DFT-PBEsol predicts that ordered Mg₀.₄Zn₀.₆S₀.₈Se₀.₂ in R3m, No. 160 has an incompressibility of 66 GPa. PET-OMat-S (machine-learned potential) gives ordered Ca₂AsCl₀.₅I₀.₅ in R3̄m, No. 166 an incompressibility of 30 GPa. SevenNet-0 (machine-learned potential) gives SnZn₂Sc₃ in P4/mmm, No. 123 an incompressibility of 75 GPa. DFT-PBEsol predicts that MgSrRh4 in F-43m has an incompressibility of 144 GPa. SevenNet-l3i5 (machine-learned potential) gives Ca3ZnSn2 in P4/mmm an incompressibility of 37 GPa. PET-MAD-S 1.6 (machine-learned potential) gives barium sulfate in Cmcm, No. 63 an incompressibility of 48 GPa. Measurements on BaSO4 (barite, Pnma) find a bulk modulus of 53 GPa (isotropic polycrystal average). PET-MAD-S 1.6+D3(BJ) (machine-learned potential) predicts that Ca₂BaSb₂ in P3̄m1, No. 164 has an incompressibility of 32 GPa. vdW-DF3-opt2 gives Pb₂TeBr₂ in R3̄m, No. 166 an incompressibility of 22 GPa.